Relaxed structures from a DFT study of CH3CHI adsorbed on Ru(0001) precovered with 3.1 Me-amd per nm²

They can include metastable forms and reference structures, such as a clean host or a free molecule. Learned potentials proposed many of the starting structures, and made any amorphous part.

A slab (C22H49IN10Ru100), relaxed in rev-vdW-DF2 with the first 50 atoms held:
182
Lattice="13.5531 0 0 -6.7765 11.7373 0 0 0 27.5" pbc="T T F"
Ru 0 1.565 6
Ru 2.711 1.565 6
Ru 5.421 1.565 6
Ru 8.132 1.565 6
Ru 10.842 1.565 6
Ru -1.355 3.912 6
Ru 1.355 3.912 6
Ru 4.066 3.912 6
Ru 6.777 3.912 6
Ru 9.487 3.912 6
Ru -2.711 6.26 6
Ru 0 6.26 6
Ru 2.711 6.26 6
Ru 5.421 6.26 6
Ru 8.132 6.26 6
Ru -4.066 8.607 6
Ru -1.355 8.607 6
Ru 1.355 8.607 6
Ru 4.066 8.607 6
Ru 6.776 8.607 6
Ru -5.421 10.955 6
Ru -2.711 10.955 6
Ru 0 10.955 6
Ru 2.711 10.955 6
Ru 5.421 10.955 6
Ru 1.355 0.782 8.138
Ru 4.066 0.782 8.138
Ru 6.777 0.782 8.138
Ru 9.487 0.782 8.138
Ru 12.198 0.782 8.138
Ru 0 3.13 8.138
Ru 2.711 3.13 8.138
Ru 5.421 3.13 8.138
Ru 8.132 3.13 8.138
Ru 10.843 3.13 8.138
Ru -1.355 5.477 8.138
Ru 1.355 5.477 8.138
Ru 4.066 5.477 8.138
Ru 6.777 5.477 8.138
Ru 9.487 5.477 8.138
Ru -2.711 7.825 8.138
Ru 0 7.825 8.138
Ru 2.711 7.825 8.138
Ru 5.421 7.825 8.138
Ru 8.132 7.825 8.138
Ru -4.066 10.172 8.138
Ru -1.355 10.172 8.138
Ru 1.355 10.172 8.138
Ru 4.066 10.172 8.138
Ru 6.777 10.172 8.138
Ru 0 1.555 10.282
Ru 2.717 1.555 10.285
Ru 5.415 1.566 10.274
Ru 8.131 1.564 10.305
Ru 10.844 1.561 10.294
Ru -1.348 3.916 10.267
Ru 1.36 3.9 10.263
Ru 4.06 3.917 10.262
Ru 6.784 3.92 10.28
Ru 9.492 3.9 10.276
Ru -2.701 6.265 10.266
Ru 0.001 6.265 10.267
Ru 2.715 6.268 10.261
Ru 5.417 6.256 10.263
Ru 8.134 6.264 10.28
Ru -4.058 8.587 10.267
Ru -1.351 8.6 10.273
Ru 1.354 8.595 10.259
Ru 4.06 8.605 10.289
Ru 6.777 8.604 10.277
Ru -5.431 10.967 10.269
Ru -2.717 10.963 10.264
Ru 0.003 10.96 10.252
Ru 2.719 10.972 10.274
Ru 5.426 10.955 10.283
Ru 6.726 0.782 12.342
Ru 0.014 3.136 12.296
Ru 2.722 3.139 12.299
Ru 8.105 3.138 12.332
Ru -1.347 5.486 12.306
Ru 4.06 5.465 12.301
Ru 6.781 5.485 12.327
Ru -2.681 7.831 12.342
Ru -1.353 10.141 12.28
Ru -4.039 10.175 12.282
Ru 1.365 10.2 12.282
Ru 4.047 10.169 12.313
Ru 12.226 0.722 12.397
Ru 1.333 0.81 12.416
Ru 4.118 0.774 12.373
Ru 9.461 0.836 12.416
Ru 5.414 3.146 12.402
Ru 10.888 3.128 12.379
Ru 1.364 5.448 12.377
Ru 9.496 5.479 12.356
Ru 0.045 7.833 12.372
Ru 2.654 7.848 12.362
Ru 5.409 7.81 12.389
Ru 8.107 7.851 12.362
Ru 6.795 10.106 12.354
N 1.263 7.878 14.247
N 7.546 9.04 14.222
H -4.31 10.357 14.233
N 5.178 0.668 14.305
H 1 9.984 14.282
H -1.579 10.267 14.349
N 12.424 0.231 14.447
H -2.597 7.779 14.388
H 3.848 10.872 14.393
N 1.054 0.996 14.516
N 9.273 1.429 14.463
N 5.369 2.966 14.497
N 10.959 3.011 14.456
H -1.05 4.407 14.541
N 1.357 5.589 14.469
N 5.572 7.867 14.478
H 7.577 0.25 14.599
H 2.876 1.968 14.734
H 1.204 3.54 14.7
H 5.563 5.022 14.701
H 3.852 6.726 14.739
I 8.764 5.554 14.912
C -4.869 9.654 14.906
H -1.547 6.507 15.024
C 1.332 6.767 15.049
C 6.621 8.437 15.037
C 1.229 9.143 14.974
C -1.622 11.143 15.041
C -0.043 0.566 15.15
C 5.256 1.791 15.084
C 10.109 2.249 15.127
C 4.645 11.149 15.118
C -1.639 3.782 15.232
C 8.287 0.736 15.276
C 2.175 1.389 15.349
C 5.438 4.143 15.346
C 1.499 4.41 15.299
C 4.532 7.34 15.346
H -4.163 8.911 15.3
C -2.281 7.235 15.404
H 2.188 9.382 15.465
H 5.077 10.22 15.518
H 2.55 4.269 15.605
H -2.55 10.999 15.624
H 2.717 0.507 15.739
H 0.414 9.173 15.72
H -5.188 10.329 15.715
H -0.763 11.038 15.725
H -0.928 3.12 15.757
H 3.944 8.164 15.795
H 7.724 1.427 15.922
H 4.518 4.277 15.945
H 1.962 11.688 15.917
H 4.122 11.677 15.932
H 6.296 4.103 16.04
H -2.123 4.447 15.972
H -1.75 8.019 15.975
H 1.88 2.001 16.218
H 0.869 4.442 16.205
C -3.389 6.67 16.159
H 4.931 6.722 16.167
C 6.783 8.385 16.539
C 5.17 1.734 16.594
C 10.095 2.34 16.639
C 1.399 6.871 16.555
C -0.039 0.48 16.665
H -4.002 7.374 16.739
H 4.29 2.301 16.938
H 6.837 7.334 16.866
H 1.668 7.873 16.902
H 7.685 8.887 16.894
H 5.089 0.718 16.987
H 11.116 2.253 17.035
H 9.718 3.327 16.956
H 2.139 6.166 16.959
H 0.422 6.613 17.002
H 5.915 8.836 17.047
H -5.931 11.687 17.049
H -0.005 1.493 17.1
H 9.483 1.568 17.114
H 6.046 2.212 17.06
H 5.847 11.72 17.057

A slab (C22H49IN10Ru100), relaxed in rev-vdW-DF2 with the first 50 atoms held:
182
Lattice="13.5531 0 0 -6.7765 11.7373 0 0 0 27.5" pbc="T T F"
Ru 0 1.565 6
Ru 2.711 1.565 6
Ru 5.421 1.565 6
Ru 8.132 1.565 6
Ru 10.842 1.565 6
Ru -1.355 3.912 6
Ru 1.355 3.912 6
Ru 4.066 3.912 6
Ru 6.777 3.912 6
Ru 9.487 3.912 6
Ru -2.711 6.26 6
Ru 0 6.26 6
Ru 2.711 6.26 6
Ru 5.421 6.26 6
Ru 8.132 6.26 6
Ru -4.066 8.607 6
Ru -1.355 8.607 6
Ru 1.355 8.607 6
Ru 4.066 8.607 6
Ru 6.776 8.607 6
Ru -5.421 10.955 6
Ru -2.711 10.955 6
Ru 0 10.955 6
Ru 2.711 10.955 6
Ru 5.421 10.955 6
Ru 1.355 0.782 8.138
Ru 4.066 0.782 8.138
Ru 6.777 0.782 8.138
Ru 9.487 0.782 8.138
Ru 12.198 0.782 8.138
Ru 0 3.13 8.138
Ru 2.711 3.13 8.138
Ru 5.421 3.13 8.138
Ru 8.132 3.13 8.138
Ru 10.843 3.13 8.138
Ru -1.355 5.477 8.138
Ru 1.355 5.477 8.138
Ru 4.066 5.477 8.138
Ru 6.777 5.477 8.138
Ru 9.487 5.477 8.138
Ru -2.711 7.825 8.138
Ru 0 7.825 8.138
Ru 2.711 7.825 8.138
Ru 5.421 7.825 8.138
Ru 8.132 7.825 8.138
Ru -4.066 10.172 8.138
Ru -1.355 10.172 8.138
Ru 1.355 10.172 8.138
Ru 4.066 10.172 8.138
Ru 6.777 10.172 8.138
Ru 4.064 8.608 10.241
Ru -0.004 1.557 10.27
Ru 2.715 1.567 10.262
Ru 5.427 1.568 10.274
Ru 8.12 1.581 10.283
Ru 10.843 1.568 10.289
Ru -1.374 3.907 10.285
Ru 1.361 3.912 10.263
Ru 4.066 3.913 10.273
Ru 6.772 3.904 10.27
Ru 9.49 3.928 10.291
Ru 2.705 6.248 10.268
Ru -2.737 6.256 10.286
Ru 0.009 6.261 10.288
Ru 5.412 6.263 10.256
Ru 8.145 6.253 10.271
Ru -4.063 8.614 10.257
Ru -1.355 8.595 10.275
Ru 1.352 8.599 10.26
Ru 6.768 8.621 10.253
Ru -5.423 10.952 10.264
Ru -2.721 10.963 10.274
Ru 0.007 10.965 10.274
Ru 2.684 10.96 10.262
Ru 5.426 10.967 10.263
Ru 12.181 0.736 12.349
Ru 4.059 0.781 12.307
Ru 9.481 0.763 12.302
Ru 0.001 3.115 12.334
Ru 2.712 3.138 12.298
Ru 8.143 3.211 12.349
Ru -1.358 5.462 12.335
Ru 4.083 5.462 12.303
Ru 6.711 5.513 12.295
Ru 2.748 7.833 12.336
Ru 5.441 7.823 12.284
Ru 8.097 7.865 12.324
Ru -1.381 10.191 12.293
Ru 4.036 10.185 12.27
Ru 1.385 0.773 12.383
Ru 6.782 0.807 12.394
Ru 5.406 3.096 12.402
Ru 10.796 3.074 12.438
Ru -2.733 7.75 12.351
Ru 0.039 7.845 12.353
Ru 1.324 10.114 12.359
Ru -4.054 10.169 12.403
Ru 6.703 10.204 12.36
Ru 1.428 5.465 12.452
Ru 9.443 5.539 12.647
N -3.704 7.109 14.149
N -4.032 9.483 14.24
N 8.615 4.258 14.289
C -4.698 8.196 14.279
N 0.755 9.021 14.265
H -1.28 9.559 14.35
H 4.367 9.935 14.286
N 6.095 11.164 14.263
H 6.776 5.354 14.357
N 2.844 8.044 14.41
N 1.247 0.676 14.472
N 6.915 1.049 14.466
N 5.329 2.734 14.496
H 8.992 0.986 14.568
N 10.479 2.914 14.559
H 3.656 3.96 14.614
I -0.564 4.405 14.626
C 1.195 5.669 14.627
H 4.933 7.986 14.588
H 3.142 1.474 14.733
H 0.703 6.641 14.749
H 11.915 1.456 14.822
H 4.124 6.454 14.836
H 1.449 11.188 14.943
C 7.537 4.899 15.035
C 1.833 8.613 15.029
C -0.411 9.461 15.034
C 4.999 10.523 14.985
C 0.232 0.081 15.053
C 8.118 0.532 15.086
C 6.093 1.853 15.15
C 9.479 3.58 15.107
C 4.032 7.531 15.053
H 7.045 7.409 15.229
H -2.961 10.966 15.24
C 2.193 1.406 15.286
C 4.459 3.594 15.273
C 11.2 2.004 15.439
C -3.009 6.733 15.391
H -1.983 7.135 15.413
C 7.823 8.156 15.406
H 7.33 9.137 15.416
H 1.828 2.433 15.456
H -2.928 5.643 15.476
C -3.545 10.065 15.471
H -0.284 10.429 15.546
H 4.32 11.236 15.476
H 4.995 4.488 15.648
H 6.992 4.173 15.652
H 7.915 5.709 15.671
H 5.359 9.798 15.735
H -0.713 8.704 15.779
H 10.517 1.293 15.931
C 1.898 5.3 15.932
H 2.083 4.224 16.023
H -2.899 9.366 16.036
H 3.999 3.099 16.142
H 2.863 5.8 16.059
H 4.085 7.695 16.143
H -4.372 10.349 16.149
H 8.217 0.776 16.159
H 11.759 2.521 16.238
H 2.39 0.932 16.262
H -3.547 7.104 16.279
H 8.255 7.991 16.414
C 1.792 8.816 16.523
C 0.046 0.171 16.554
C 9.274 3.582 16.606
C 5.933 1.702 16.651
H 1.273 5.588 16.8
H 1.426 9.823 16.771
H 0.29 1.18 16.913
H 4.893 1.411 16.87
H 8.504 2.854 16.909
H 5.798 11.682 16.862
H 8.947 4.566 16.963
H 1.104 8.096 16.995
H 2.777 8.689 16.984
H 6.576 0.915 17.058
H 10.197 3.325 17.135
H -6.067 11.202 17.083
H 6.124 2.635 17.205

A slab (C22H49IN10Ru100), relaxed in rev-vdW-DF2 with the first 50 atoms held:
182
Lattice="13.5531 0 0 -6.7765 11.7373 0 0 0 27.5" pbc="T T F"
Ru 0 1.565 6
Ru 2.711 1.565 6
Ru 5.421 1.565 6
Ru 8.132 1.565 6
Ru 10.842 1.565 6
Ru -1.355 3.912 6
Ru 1.355 3.912 6
Ru 4.066 3.912 6
Ru 6.777 3.912 6
Ru 9.487 3.912 6
Ru -2.711 6.26 6
Ru 0 6.26 6
Ru 2.711 6.26 6
Ru 5.421 6.26 6
Ru 8.132 6.26 6
Ru -4.066 8.607 6
Ru -1.355 8.607 6
Ru 1.355 8.607 6
Ru 4.066 8.607 6
Ru 6.776 8.607 6
Ru -5.421 10.955 6
Ru -2.711 10.955 6
Ru 0 10.955 6
Ru 2.711 10.955 6
Ru 5.421 10.955 6
Ru 1.355 0.782 8.138
Ru 4.066 0.782 8.138
Ru 6.777 0.782 8.138
Ru 9.487 0.782 8.138
Ru 12.198 0.782 8.138
Ru 0 3.13 8.138
Ru 2.711 3.13 8.138
Ru 5.421 3.13 8.138
Ru 8.132 3.13 8.138
Ru 10.843 3.13 8.138
Ru -1.355 5.477 8.138
Ru 1.355 5.477 8.138
Ru 4.066 5.477 8.138
Ru 6.777 5.477 8.138
Ru 9.487 5.477 8.138
Ru -2.711 7.825 8.138
Ru 0 7.825 8.138
Ru 2.711 7.825 8.138
Ru 5.421 7.825 8.138
Ru 8.132 7.825 8.138
Ru -4.066 10.172 8.138
Ru -1.355 10.172 8.138
Ru 1.355 10.172 8.138
Ru 4.066 10.172 8.138
Ru 6.777 10.172 8.138
Ru -0.003 1.575 10.261
Ru 2.727 1.56 10.27
Ru 5.41 1.568 10.277
Ru 8.141 1.577 10.278
Ru 10.846 1.562 10.279
Ru -1.35 3.921 10.261
Ru 1.359 3.917 10.276
Ru 4.069 3.908 10.264
Ru 6.776 3.915 10.301
Ru 9.486 3.9 10.277
Ru -2.697 6.261 10.27
Ru 0.004 6.26 10.285
Ru 2.703 6.264 10.265
Ru 5.42 6.255 10.256
Ru 8.13 6.267 10.292
Ru -4.063 8.589 10.274
Ru -1.353 8.602 10.276
Ru 1.348 8.602 10.271
Ru 4.06 8.621 10.279
Ru 6.773 8.605 10.27
Ru -0.004 10.944 10.255
Ru -5.432 10.958 10.255
Ru -2.71 10.956 10.272
Ru 2.721 10.956 10.289
Ru 5.419 10.956 10.287
Ru 6.773 0.744 12.284
Ru 1.381 0.805 12.295
Ru 0.014 3.134 12.294
Ru 2.689 3.136 12.31
Ru -1.368 5.479 12.315
Ru 4.051 5.47 12.292
Ru 6.772 5.492 12.342
Ru 9.502 5.485 12.348
Ru -2.706 7.833 12.344
Ru 2.709 7.846 12.304
Ru -4.048 10.174 12.283
Ru -1.348 10.152 12.303
Ru 1.34 10.181 12.301
Ru 4.087 0.752 12.415
Ru 9.425 0.815 12.374
Ru 12.266 0.764 12.36
Ru 5.369 3.118 12.407
Ru 8.137 3.079 12.373
Ru 10.882 3.141 12.396
Ru 1.359 5.478 12.411
Ru 0.021 7.823 12.424
Ru 5.383 7.803 12.366
Ru 8.107 7.859 12.379
Ru 6.794 10.108 12.353
Ru 4.063 10.231 12.417
H 6.936 0.826 14.331
N 8.807 1.868 14.254
N 7.341 9.123 14.27
H -4.519 10.376 14.318
N 12.544 0.491 14.398
H 1.077 0.828 14.531
N 4.341 0.755 14.501
N 4.936 2.992 14.482
N 10.764 3.089 14.498
N 1.199 5.566 14.515
N 0.352 7.732 14.502
H -3.067 7.849 14.547
N 5.433 7.824 14.453
N 4.093 10.654 14.511
H 5.459 4.99 14.606
H 0.131 9.803 14.622
H -2.336 10.409 14.636
H 2.199 3.733 14.681
H -1.157 4.373 14.704
H 3.738 6.616 14.667
H 2.583 9.235 14.691
H 0.067 2.255 14.783
I 8.387 5.477 14.77
C 0.114 1.175 14.993
C 7.654 1.357 14.997
C 6.402 8.489 15.043
C -5.181 9.831 15.022
C 9.743 2.483 15.059
C 4.924 11.498 15.129
C 4.557 1.901 15.152
C 0.739 6.638 15.171
C 2.972 10.1 15.247
C -1.9 3.877 15.347
C 5.177 4.175 15.281
C 1.672 4.454 15.329
H -2.029 6.656 15.334
C 4.434 7.19 15.3
C 0.064 8.926 15.288
H 2.149 10.828 15.321
C -2.374 11.281 15.309
H 7.093 2.171 15.477
C -2.869 7.326 15.569
H -4.554 9.156 15.62
H -0.954 8.915 15.699
H -5.603 10.617 15.672
H 7.926 0.609 15.763
H 0.851 3.911 15.831
H 4.292 4.489 15.852
H -2.457 4.646 15.909
H 3.845 7.927 15.864
H -1.468 11.262 15.943
H 6.009 4.031 16
H 4.894 6.511 16.035
H -3.249 11.152 15.971
H 0.222 1.02 16.082
H -1.355 3.247 16.073
H 2.374 4.789 16.114
H 0.772 9.071 16.121
C 9.521 6.67 16.172
H -2.52 8.122 16.249
H 3.224 9.762 16.268
C 9.523 2.505 16.553
C 6.451 8.501 16.553
C 4.935 11.664 16.638
C 4.398 1.963 16.657
C 0.652 6.606 16.685
H 8.803 7.342 16.656
H 8.646 3.127 16.797
H 11.823 0.984 16.907
H 9.328 1.498 16.947
H 6.599 7.476 16.932
H 3.824 1.113 17.04
H 3.877 2.883 16.955
H 0.375 5.605 17.038
H 5.489 8.847 16.96
H 7.245 9.129 16.963
H 10.376 2.926 17.09
H -0.1 7.307 17.06
H 5.777 11.121 17.096
H 4.016 11.299 17.106
H 5.375 1.971 17.171
H 1.619 6.862 17.153

A slab (C22H49IN10Ru100), relaxed in rev-vdW-DF2 with the first 50 atoms held:
182
Lattice="13.5531 0 0 -6.7765 11.7373 0 0 0 27.5" pbc="T T F"
Ru 0 1.565 6
Ru 2.711 1.565 6
Ru 5.421 1.565 6
Ru 8.132 1.565 6
Ru 10.842 1.565 6
Ru -1.355 3.912 6
Ru 1.355 3.912 6
Ru 4.066 3.912 6
Ru 6.777 3.912 6
Ru 9.487 3.912 6
Ru -2.711 6.26 6
Ru 0 6.26 6
Ru 2.711 6.26 6
Ru 5.421 6.26 6
Ru 8.132 6.26 6
Ru -4.066 8.607 6
Ru -1.355 8.607 6
Ru 1.355 8.607 6
Ru 4.066 8.607 6
Ru 6.776 8.607 6
Ru -5.421 10.955 6
Ru -2.711 10.955 6
Ru 0 10.955 6
Ru 2.711 10.955 6
Ru 5.421 10.955 6
Ru 1.355 0.782 8.138
Ru 4.066 0.782 8.138
Ru 6.777 0.782 8.138
Ru 9.487 0.782 8.138
Ru 12.198 0.782 8.138
Ru 0 3.13 8.138
Ru 2.711 3.13 8.138
Ru 5.421 3.13 8.138
Ru 8.132 3.13 8.138
Ru 10.843 3.13 8.138
Ru -1.355 5.477 8.138
Ru 1.355 5.477 8.138
Ru 4.066 5.477 8.138
Ru 6.777 5.477 8.138
Ru 9.487 5.477 8.138
Ru -2.711 7.825 8.138
Ru 0 7.825 8.138
Ru 2.711 7.825 8.138
Ru 5.421 7.825 8.138
Ru 8.132 7.825 8.138
Ru -4.066 10.172 8.138
Ru -1.355 10.172 8.138
Ru 1.355 10.172 8.138
Ru 4.066 10.172 8.138
Ru 6.777 10.172 8.138
Ru 0.001 1.556 10.264
Ru 2.714 1.572 10.29
Ru 5.418 1.567 10.284
Ru 8.132 1.564 10.264
Ru 10.839 1.56 10.269
Ru -1.362 3.902 10.266
Ru 1.35 3.912 10.272
Ru 4.068 3.895 10.275
Ru 6.77 3.916 10.277
Ru 9.487 3.911 10.268
Ru -2.729 6.274 10.267
Ru 0.01 6.261 10.268
Ru 2.696 6.263 10.267
Ru 5.429 6.263 10.27
Ru 8.133 6.266 10.274
Ru -4.069 8.605 10.298
Ru -1.363 8.605 10.276
Ru 1.348 8.599 10.265
Ru 4.068 8.608 10.273
Ru 6.777 8.606 10.282
Ru 5.414 10.949 10.278
Ru -5.422 10.953 10.276
Ru -2.712 10.964 10.287
Ru -0.001 10.955 10.268
Ru 2.717 10.954 10.282
Ru 1.348 0.783 12.309
Ru 6.803 0.776 12.303
Ru 12.21 0.793 12.303
Ru 8.155 3.149 12.307
Ru 10.812 3.138 12.307
Ru -1.386 5.441 12.287
Ru 9.476 5.449 12.318
Ru 4.097 5.506 12.298
Ru 6.786 5.477 12.316
Ru 2.687 7.802 12.307
Ru 5.396 7.798 12.317
Ru 1.349 10.145 12.3
Ru -4.058 10.196 12.32
Ru 4.063 0.82 12.415
Ru 9.488 0.77 12.413
Ru -0.028 3.109 12.385
Ru 5.441 3.12 12.401
Ru 2.641 3.174 12.368
Ru 1.382 5.453 12.37
Ru -2.66 7.832 12.387
Ru -0.023 7.805 12.369
Ru 8.119 7.831 12.417
Ru -1.327 10.171 12.384
Ru 4.025 10.161 12.39
Ru 6.794 10.167 12.391
N 2.045 4.402 14.204
N -1.373 7.702 14.216
H 3.994 5.327 14.298
H -1.743 5.589 14.278
N 9.582 0.575 14.503
N 3.997 1.126 14.498
N 5.47 2.926 14.486
N 0.037 3.274 14.47
N 7.986 8.006 14.501
N -1.025 9.984 14.455
N 3.661 10.148 14.452
N 6.946 10.084 14.467
H 12.476 0.016 14.576
H 6.354 0.249 14.594
H 7.092 4.239 14.615
H 4.67 8.306 14.604
H -4.06 11.211 14.619
H 11.802 2.221 14.678
H 9.116 2.604 14.692
H 8.736 6.059 14.678
C 3.105 5.097 14.941
C -1.377 6.423 14.933
C 1.039 3.924 15.022
C -1.034 8.783 14.999
C 7.543 9.095 15.144
C 3.147 11.181 15.135
C 4.676 2.078 15.154
C 4.004 8.945 15.211
C -0.405 11.071 15.207
C 6.439 11.231 15.207
C 3.163 0.23 15.288
C 9.12 1.697 15.317
C -1.068 2.814 15.305
C 6.294 3.849 15.268
H -0.382 6.156 15.318
C 8.521 6.925 15.324
H 0.455 0.222 15.448
H 2.761 6.051 15.371
H 0.646 10.837 15.435
H 3.111 8.341 15.461
H 5.722 4.716 15.647
H 8.088 1.544 15.684
H -1.647 3.661 15.719
H 3.521 4.475 15.746
H 2.332 0.769 15.779
H -2.11 6.417 15.761
H -4.085 7.212 15.817
H -0.727 2.18 16.142
H 6.78 3.357 16.129
H 7.803 6.602 16.101
H 4.539 9.168 16.149
H 5.926 10.944 16.14
H -0.935 11.289 16.15
H -3.046 11.426 16.067
H 9.776 1.891 16.184
H 0.346 7.966 16.447
C -0.602 8.543 16.419
C 1.115 4.182 16.501
C 7.727 9.197 16.643
C 2.953 11.049 16.632
C 4.583 2.176 16.663
H 1.391 5.235 16.718
H -4.865 8.764 16.948
H 2.59 10.045 16.888
H 9.012 0.04 17.021
H 3.62 1.81 17.035
H 4.711 3.206 17.017
H 1.901 3.564 16.966
H 0.169 3.959 17.005
H -1.347 7.947 16.966
H -0.444 9.474 16.969
H -5.846 10.236 16.987
H 5.369 1.568 17.146
H 6.935 8.644 17.179
H 3.903 11.193 17.175
H 2.3 8.21 17.925
C 2.236 7.112 17.969
I 4.315 6.498 18.199
H 0.354 6.974 18.955
C 1.391 6.622 19.113
H 1.359 5.521 19.164
H 1.7 6.979 20.117
